Simulation summary

MoO (space group Pm-3m) by r2SCAN meta-GGA -> bulk modulus B 271 GPa